HSE06+D3(BJ) predicts that TiS2 in P63mc (+2.4% biaxial strain in the (0001) plane) has a calculated lowest direct bandgap of 1.041 eV, an energy relative to the unstrained structure of 13.04 meV per atom and an average in-plane stress (σ_xx + σ_yy)/2 (tensile > 0) of 4.435 GPa.
PET-OMat-S (machine-learned potential) gives rhombohedral In₅Al₂As₇ in R3m, no. 160 a ΔH_f of -0.28 eV per atom.